gaseous AsCl2, name: arsenic dichloride; ωB97X-D3(BJ); q<sub>Hirshfeld</sub>(As): 0.25 e; Hirshfeld net atomic charge on each chlorine: -0.13 e; As Hirshfeld spin population: 0.80; Hirshfeld N<sub>α</sub> − N<sub>β</sub> for each Cl atom: 0.10
gaseous AsHBr⁻, singlet, anion of: bromohydridoarsenic; ωB97X-D3(BJ); q<sub>Hirshfeld</sub>(As): -0.52 e; q<sub>Hirshfeld</sub>(H): -0.09 e; q<sub>Hirshfeld</sub>(Br): -0.39 e
gaseous AsCl2(NHMe), name: dichloro(methylamino)arsine; ωB97X-D3(BJ); q<sub>Hirshfeld</sub>(As): 0.36 e; algebraically smallest Hirshfeld charge of an individual chlorine atom: -0.17 e; maximum Hirshfeld atomic charge q<sub>max</sub>(Cl): -0.14 e; Hirshfeld charge on the methylamido ligand: -0.05 e